Formula  Symmetry  System  Method  Remark  Work function [eV]
(010)-oriented monoclinic Sc3Hf2ZrN6 surface  C2/m, No. 12  t_film = 14.3 Å  DFT-PBEsol  -  2.71
(11-20)-oriented hexagonal BaMgCu2 surface  P6_3/mmc, No. 194  t_film = 9.0 Å  optB88-vdW  -  3.08
(11-20)-oriented trigonal TaTi2SiC4 surface  P3m1, No. 156  t_film = 8.2 Å  DFT-HSE06  -  3.49
HfNb2Si2  P4/mbm  (100) surface, 10.2 Å film  DFT-HSE06  -  4.06
(110)-oriented tetragonal W3MoCr2 surface  P4/mmm, No. 123  t_film = 4.3 Å  DFT-r2SCAN  -  4.65
(110)-oriented tetragonal Hf4Pd surface  I4/mmm, No. 139  t_film = 4.5 Å  BLYP  -  3.01
Y2NiZn  -  (110) surface slab, approximately 10 Å thick, with Cu on the outermost Y sites  HSE12  -  3.94
(110)-oriented tetragonal La2O surface  P4/mmm, No. 123  t_film = 12.8 Å  HISS  -  2.37
SrInN  -  (100) surface slab, ca. 10 Å thick, in the ordered crystal's own setting, outermost In sites occupied by Ag  DFT-HSE06  doubtful: the run may have ended in a false, metastable or unconverged electronic or spin state  3.18
trigonal Nb2CSe2  P-3m1, No. 164  2D slab, 1L  DFT (LDA)  -  5.34
(11-20)-oriented trigonal Zr2TaC2N surface  P3m1, No. 156  t_film = 9.7 Å  DFT-PBEsol  -  3.33
(101)-oriented tetragonal Ti4RuPd surface  P4/mmm, No. 123  t_film = 8.7 Å  WC  -  2.90